Calculations on Ru_{Si} in cobalt monosilicide (CoSi) in P213 with PBEsol (remark: it's magnetic in only some functionals) yield a local magnetic moment of the Ru defect atom along the cell's of 0.00 μB.